As replacing Sn (As_Sn) in A15 Mo3Sn (doped with 25% arsenic) was studied in WC, where its electronic density of states near the Fermi level (within about 0.4 eV) equals 0.562 states/eV per atom. Within HISS, a neutral Cu-on-Si antisite (Cu_Si) in Cu2SiSe4 in I-42m (periodic cell with 35 atoms) is found to have an electronic density of states near the Fermi level (within about 0.4 eV) of 0.568 states/eV per atom. Within GGA-PBEsol, HfZr3Nb2V2N8 in P1 is found to have an electronic density of states near the Fermi level (within about 0.4 eV) of 0.326 states/eV per atom and a ΔE_mix vs. Cm Hf2NbVN4 and Cm Zr2NbVN4 of 0.983 meV per atom. Within r²SCAN, a neutral interstitial N atom (N_i) in Nb2RuPd5 in Pbam (periodic cell with 32 atoms) is found to have an electronic density of states near the Fermi level (within about 0.4 eV) of 0.492 states/eV per atom.